HSE06 gives the (100) surface of Ti4Nb2CN5 (C2/m) (13.6 Å film) (remark: doubtful: it includes the strain energy of another functional's geometry) a surface formation energy of 2.66 J/m^2.

rev-vdW-DF2 predicts that the (100) facet of Pt7SnSb2 (I4/mmm, #139) (d_slab = 5.9 Å) (remark: doubtful: it includes the strain energy of another functional's geometry) has a surface formation energy of 1.30 J/m^2.